Crystal & Symmetry & Theory & Remark & Result \\
\hline
Fr2MgTe2 & #72 & DD-PBE0 & - & theoretical VBM–CBM gap 3.20 eV \\
MgPb2SnTeS3 & #6 & PET-OMat-S (machine-learned potential) & - & formation energy from the elements -0.62 eV per atom \\
LaNiAl & #129 & DFT-PBEsol & - & volume per atom 19.1 Å^3/atom \\
Pb3SnS2Se2 & #166 & TASK & doubtful & electron effective mass 0.19 mₑ \\